- unmodified copper (111), ordered monolayer of the alcohol C8H18O (R-OH → RO* + ½ H2, R = octyl), 5.21 molecules per nm², 2 per cell: rev-vdW-DF2 (remark: not checked against measurements) energy change per molecule on reaction of the gas with the uncoated surface (negative if energy is released) -0.74 eV, reaction energy per unit area relative to the uncoated surface and gas-phase molecules (negative = favorable) -3.9 eV/nm², φ (uncoated substrate) 5.07 eV